{"formula": "ilmenite NiTiO3", "sg": "R-3", "case": "Cr substituting for Ni, 1 in 8", "xc": "HSE06", "remark": "not the ground state", "calculated widest gap near the Fermi level [eV]": 3.398, "calculated gap between filled and empty levels [eV]": 0.295, "net spin moment of the cell [μB]": 16, "largest spin moment on one atom [μB]": 2.404}
{"formula": "tetragonal HfZr2SiO8", "sg": "I-4", "case": "Al on the Si site, 1/4 substitution", "xc": "r²SCAN", "calculated widest gap near the Fermi level [eV]": 4.694, "calculated gap between filled and empty levels [eV]": 0.000}